crystal; space group; system; functional; remark; result
LaAuGaAl2; Imm2; (100) surface, 6.5 Å film; DFT-HSE06; doubtful; electronic density of states near the Fermi level (within about 0.2 eV) 0.365 states/eV per atom
CaLa2Pt2; P4/mbm; (100) surface plane, d_slab = 11.9 Å; r2SCAN+SOC; doubtful: it includes the strain energy of another functional's geometry; specific surface energy 0.99 J m-2
zinc metagermanate ilmenite; -; Se_Ge defect, substitution level 1/8; DFT-r2SCAN; -; ΔE_sub 5.14 eV
L12 TiPt3; Pm-3m; Sn substituting for Ti, 12.5% Sn; MVS; -; electronic density of states near the Fermi level (within about 0.4 eV) 0.644 states/eV per atom
Au3Cu2Ge; P4/mmm; (110) surface, 8.8 Å film; r2SCAN+SOC; doubtful: it includes the strain energy of another functional's geometry; specific surface energy 0.91 J m-2
Cu4In2SnSb; Pm; -; DFT-PBEsol; -; "average nearest-neighbor distance around Sn (CN = 7) 2.788 Å; average nearest-neighbor distance around Sb (CN = 7) 2.778 Å"
Ba5B4O10F2; C2/c; Si_B defect (site 2 of 2), substitution level 1/8; HSE12; -; "computed largest energy gap near the Fermi level 3.061 eV; computed occupied-unoccupied gap 3.061 eV; net spin magnetic moment per cell 1 μB; largest local magnetic moment (spin contribution) 0.087 μB"
SiSn; I213; -; DFT (LDA); doubtful: it includes the strain energy of another functional's geometry; E_f 0.29 eV/atom
Hf2GaC; R-3m; (11-20) surface plane, d_slab = 8.1 Å; DFT-r2SCAN; -; "avg. NN distance rNN 2.345 Å; geometric slab thickness excluding atomic radii 6.439 Å; separation of the closest pair of atoms 2.146 Å"
ordered GaTe0.25Se0.25S0.5; -; As_Se defect in a sheet, substitution level 1/4; DFT-PBEsol; doubtful; WF 5.24 eV
Co5Ge3; P6_3/mcm; (10-11) surface plane, d_slab = 3.7 Å; DFT-r2SCAN; -; "electronic density of states near the Fermi level (within about 0.2 eV) 0.461 states/eV per atom; spin polarization near EF -6.86 %; largest local magnetic moment (spin contribution) 1.924 μB"
ordered In0.5Ga1.5NAs; Pm; Se_As defect (next to 3 Ga and 1 In), substitution level 1/8; HSEsol; -; electronic density of states near the Fermi level (within about 0.4 eV) 0.058 states/eV per atom